DFT-PBEsol run on Ga4Sb3P in P-43m, on the lattice of In4Sb3P finished: shear modulus (VRH average) = 24.57 GPa, isotropic Young's modulus in the Voigt–Reuss–Hill (VRH) scheme = 50.68 GPa, elastic stiffness coefficient c11 = 45.59 GPa, elastic stiffness coefficient c12 = 4.23 GPa, elastic stiffness coefficient c44 = 27.57 GPa, Poisson's ratio (Hill) = 0.031